Calculated properties

Q: What does TPSS give for MnVB6 [Cm]?
A: The density of states within about 0.2 eV of the Fermi energy is 0.296 states/eV per atom, the spin polarization near the Fermi level is 12.88 % and the largest atomic spin magnetic moment is 0.978 μB.

Task: estimate the r2SCAN result for W2Ta3Ni [P4/mmm] (+4.5% shear strain between [001] and [100]).
Answer: density of states within about 0.2 eV of the Fermi energy 0.881 states/eV per atom, energy relative to the unstrained structure 7.066 meV/atom and shear stress component 3.197 GPa

Q: What does r2SCAN give for intermetallic CaFeSn2 [Cmcm]?
A: The density of states within about 0.2 eV of the Fermi energy is 0.575 states/eV per atom and the largest atomic spin magnetic moment is 2.491 μB.

Q: What does PBEsol+SOC give for Hg2CuTi-type Mn2CoGe (-2.25% (001) biaxial strain, out-of-plane dimension fixed)?
A: The density of states within about 0.2 eV of the Fermi energy is 0.798 states/eV per atom, the largest atomic spin magnetic moment is 2.523 μB and the maximum absolute site-resolved orbital moment m_orb is 0.022 μB.

Q: What does AM05 give for Ta2FeIr2CoAl2 [P-4m2]?
A: The density of states within about 0.2 eV of the Fermi energy is 0.600 states/eV per atom, the spin polarization near the Fermi level is 36.17 % and the largest atomic spin magnetic moment is 1.276 μB.

Task: estimate the PBEsol result for Co2NiAg3 [P3m1].
Answer: density of states within about 0.2 eV of the Fermi energy 1.013 states/eV per atom, spin polarization near the Fermi level -68.77 % and largest atomic spin magnetic moment 1.775 μB

Q: What does SOGGA give for intermetallic Ba4PtAu [C2/m]?
A: The density of states within about 0.2 eV of the Fermi energy is 0.684 states/eV per atom.

Task: estimate the HISS result for intermetallic Hf6SnBi2 [P-62m] (uniaxial strain ε = -1.5% along [0001]).
Answer: density of states within about 0.2 eV of the Fermi energy 0.278 states/eV per atom